First-principles data

glassy Ni-N-Mo (12 at.% N and 6 at.% Mo, balance Ni)
functional: r2SCAN meta-GGA
remark: a learned potential made the glass
density: 8.600 g/cm³
mean coordination: 11.3
mean bond length: 2.459 Å
formation energy: 0.133 eV/atom

amorphous Ge10Se85Te5
functional: r²SCAN with HSE06's shift
remark: a learned potential made the glass; this method failed a lab check: Tauc gap, between like materials
calculated Tauc gap: 1.47 eV

glassy ZTO (Zn:Sn = 58:42)
functional: r²SCAN with HSE06's shift
remark: a learned potential made the glass
refractive index at 633 nm: 2.086

glassy aluminum hafnium strontium oxide (Al₀.₇₈Hf₀.₁₂Sr₀.₁O₁.₅₁)
functional: r²SCAN+rVV10
remark: a learned potential made the glass
density: 4.135 g/cm³
Young's modulus: 127 GPa
mean coordination of the cations: 4.90
mean bond length: 1.957 Å
formation energy: -3.31 eV/atom

glassy germanium hafnium titanium bismuth oxide (Ge₀.₆₄Hf₀.₂₁Ti₀.₀₉Bi₀.₀₆O₁.₉₇)
functional: r²SCAN with HSE06's shift
remark: a learned potential made the glass
calculated Tauc gap: 4.47 eV
refractive index at 633 nm: 1.868

glassy HfBaON (33.7 at.% Hf, 6.9 at.% Ba, 29.7 at.% O and 29.7 at.% N)
functional: r²SCAN+rVV10
remark: a learned potential made the glass
density: 8.943 g/cm³
Young's modulus: 123 GPa
mean coordination of the cations: 5.83
mean bond length: 2.274 Å
formation energy: -2.62 eV/atom

glassy silicon germanium phosphorus oxide (Si₀.₈Ge₀.₁₂P₀.₀₈O₂.₀₄)
functional: r²SCAN+rVV10
remark: a learned potential made the glass
density: 2.389 g/cm³
Young's modulus: 61.8 GPa
mean coordination of the cations: 4.01
mean bond length: 1.629 Å
formation energy: -2.75 eV/atom

amorphous Si66Al17Y17 oxynitride with 32% N
functional: r2SCAN meta-GGA
remark: a learned potential made the glass
static dielectric constant: 8.10

amorphous In78Si22 oxide
functional: r²SCAN+rVV10
remark: a learned potential made the glass
density: 5.962 g/cm³
Young's modulus: 94.3 GPa
mean coordination of the cations: 5.27
mean bond length: 2.069 Å
formation energy: -2.07 eV/atom

amorphous As21Se79
functional: r²SCAN with HSE06's shift
remark: a learned potential made the glass
refractive index at 1550 nm: 2.750

amorphous In82Zn13Ge5 oxide
functional: r2SCAN meta-GGA
remark: a learned potential made the glass
static dielectric constant: 17.6

glassy silicon lanthanum boron oxide (Si₀.₅₆La₀.₃₂B₀.₁₂O₁.₇₈)
functional: r2SCAN meta-GGA
remark: a learned potential made the glass
static dielectric constant: 10.6

amorphous Zr73Si27 oxide
functional: r²SCAN+rVV10
remark: a learned potential made the glass
density: 4.687 g/cm³
Young's modulus: 124 GPa
mean coordination of the cations: 5.80
mean bond length: 2.040 Å
formation energy: -3.45 eV/atom

amorphous Ta72Si21Ti7 oxide
functional: r2SCAN meta-GGA
remark: a learned potential made the glass
static dielectric constant: 13.9

glassy indium zinc gallium tin oxide (In₀.₅₉Zn₀.₁₉Ga₀.₁₇Sn₀.₀₅O₁.₄₃)
functional: r²SCAN+rVV10
remark: a learned potential made the glass
density: 6.538 g/cm³
Young's modulus: 114 GPa
mean coordination of the cations: 5.33
mean bond length: 2.096 Å
formation energy: -1.78 eV/atom

glassy AlHfZrLaON (12.8 at.% Al, 11.7 at.% Hf, 8.3 at.% Zr, 4.9 at.% La, 54.3 at.% O and 8.1 at.% N)
functional: r²SCAN with HSE06's shift
remark: a learned potential made the glass
calculated Tauc gap: 4.09 eV
refractive index at 633 nm: 2.065

glassy zirconium hafnium niobium oxide (Zr₀.₆₅Hf₀.₂₁Nb₀.₁₄O₂.₀₇)
functional: r²SCAN+rVV10
remark: a learned potential made the glass
density: 6.279 g/cm³
Young's modulus: 138 GPa
mean coordination of the cations: 6.57
mean bond length: 2.117 Å
formation energy: -3.55 eV/atom

glassy Si-N-O (24 at.% N and 6 at.% O, balance Si, 2.441 g/cm3)
functional: r²SCAN with HSE06's shift
remark: a learned potential made the glass; this method failed a lab check: refractive index
refractive index at 633 nm: 3.232

glassy silicon boron sodium oxide (Si₀.₅B₀.₂₅Na₀.₂₅O₁.₅)
functional: r²SCAN with HSE06's shift
remark: a learned potential made the glass
calculated Tauc gap: 6.56 eV
refractive index at 633 nm: 1.469

glassy Se-As-Te-Ge (27 at.% As, 14.9 at.% Te and 8 at.% Ge, balance Se)
functional: HSE06 hybrid DFT
remark: a learned potential made the glass
calculated gap without tail states: 1.97 eV

amorphous Si62La38 oxide
functional: r²SCAN with HSE06's shift
remark: a learned potential made the glass
refractive index at 633 nm: 1.737

glassy SiAlHfON (13.5 at.% Si, 13.2 at.% Al, 10.9 at.% Hf, 49.9 at.% O and 12.5 at.% N)
functional: r²SCAN with HSE06's shift
remark: a learned potential made the glass
calculated Tauc gap: 4.79 eV
refractive index at 633 nm: 1.853

glassy Se-Ga (19 at.% Ga, balance Se)
functional: r²SCAN+rVV10
remark: a learned potential made the glass
density: 4.430 g/cm³
Young's modulus: 18.0 GPa
mean coordination: 2.55
mean bond length: 2.401 Å
formation energy: -0.220 eV/atom

glassy Hf-Si-Zr-O (cation ratio Hf:Si:Zr = 50:34:16)
functional: r²SCAN with HSE06's shift
remark: a learned potential made the glass
calculated Tauc gap: 5.67 eV
refractive index at 633 nm: 1.886

glassy Te-Ge-Sb-Ag (25 at.% Ge, 11 at.% Sb and 9 at.% Ag, balance Te)
functional: r²SCAN with HSE06's shift
remark: a learned potential made the glass; this method failed a lab check: Tauc gap, between like materials
calculated Tauc gap: 0.481 eV

glassy tantalum silicon oxide (Ta₀.₉₄Si₀.₀₆O₂.₄₇)
functional: r2SCAN meta-GGA
remark: a learned potential made the glass
static dielectric constant: 16.7

glassy lanthanum hafnium aluminum oxide (La₀.₄₆Hf₀.₃₁Al₀.₂₃O₁.₆₅₅)
functional: r²SCAN+rVV10
remark: a learned potential made the glass
density: 6.591 g/cm³
Young's modulus: 99.3 GPa
mean coordination of the cations: 6.01
mean bond length: 2.256 Å
formation energy: -3.64 eV/atom

glassy indium gallium zinc tin oxide (In₀.₃₉Ga₀.₂₉Zn₀.₁₉Sn₀.₁₃O₁.₄₇)
functional: r2SCAN meta-GGA
remark: a learned potential made the glass
static dielectric constant: 16.3

glassy HfSiON (31.8 at.% Hf, 4.8 at.% Si, 43.7 at.% O and 19.7 at.% N)
functional: r²SCAN+rVV10
remark: a learned potential made the glass
density: 9.174 g/cm³
Young's modulus: 166 GPa
mean coordination of the cations: 5.92
mean bond length: 2.092 Å
formation energy: -2.97 eV/atom

glassy hafnium zirconium lanthanum scandium oxide (Hf₀.₄₁Zr₀.₃₁La₀.₁₈Sc₀.₁O₁.₈₆)
functional: r²SCAN+rVV10
remark: a learned potential made the glass
density: 7.142 g/cm³
Young's modulus: 136 GPa
mean coordination of the cations: 6.54
mean bond length: 2.204 Å
formation energy: -3.74 eV/atom

glassy titanium niobium gallium lead oxide (Ti₀.₂₉Nb₀.₂₆Ga₀.₂₃Pb₀.₂₂O₁.₇₉₅)
functional: r²SCAN+rVV10
remark: a learned potential made the glass
density: 5.437 g/cm³
Young's modulus: 67.4 GPa
mean coordination of the cations: 5.35
mean bond length: 2.087 Å
formation energy: -2.58 eV/atom

glassy zirconium lanthanum oxide (Zr₀.₇₆La₀.₂₄O₁.₈₈)
functional: r²SCAN+rVV10
remark: a learned potential made the glass
density: 5.697 g/cm³
Young's modulus: 127 GPa
mean coordination of the cations: 6.63
mean bond length: 2.228 Å
formation energy: -3.71 eV/atom